DFT results

## excess fluorine atom in a-Ru37Ta37N26, in one cell, at the highest saddle of the easiest endless path, with nearby atoms Ta 2.07, Ta 2.12, Ru 2.17 Å away, without zero-point energy
PBEsol on rescaled r2SCAN geometries results
remark: not checked against measurements; for H in metallic glasses such barriers are mostly above the measured ones; a learned potential made the glass
per-atom permeation barrier relative to gaseous F2: -0.28 eV

## an extra O atom in amorphous TaB2, mean over cells, without zero-point energy
DFT (r2SCAN) results
remark: not checked against measurements; a saddle's energy may be too low, if the glass itself settled; one hop may have a higher saddle; an unconverged hop may be higher; for H in metallic glasses such barriers are mostly above the measured ones; a learned potential made the glass
per-atom activation energy of the permeation coefficient with spin-triplet O2 gas as the reference: 0.63 eV